We ran r2SCAN+U on NaSrCrO4 [P21/m, No. 11] and found that its Curie–Weiss temperature is 4.4 K.

When FrTlMnCl4 [P21/m, No. 11] is calculated with r2SCAN+U+rVV10, the Curie–Weiss temperature is -4.3 K.

When KGdCoO3 [Cmcm, No. 63] is calculated with r2SCAN, the Curie–Weiss temperature is -131 K.

When Ba2LaRuO6 [C2/m, No. 12] is calculated with r2SCAN, the Curie–Weiss temperature is -185 K.